DFT results

With DFT-HSE06, we obtain for Al on Ge's site next to S on Ge's site in diamond-cubic Ge (Fd-3m) (at the measured lattice, charge 0, spin 1/2, about C3v symmetry, nucleus: Ge with 3 Ge at 2.45 to 2.46 Å and 1 S at 2.51 Å, with the most spin, mean of 3 alike) (remark: the cell is far too small for this state; sensitive to the k-mesh; the isotropic part lacks core polarization) an isotropic ⁷³Ge hyperfine constant of -50.6 MHz and a ⁷³Ge anisotropic hf coupling A_aniso (A∥ = A_iso + 2A_aniso) of -6.01 MHz.
With r2SCAN on HSE06 geometries, we obtain for V(O)–Y(Ge) in α-quartz GeO2 (P3121) (charge 0, spin 1/2, about C1 symmetry, nucleus: Ge with 3 O at 1.77 to 1.82 Å, with the most spin) (remark: this charge is never the stable one; the isotropic part lacks core polarization) an isotropic ⁷³Ge hyperfine constant of -683 MHz and a ⁷³Ge anisotropic hf coupling A_aniso (A∥ = A_iso + 2A_aniso) of -20.0 MHz.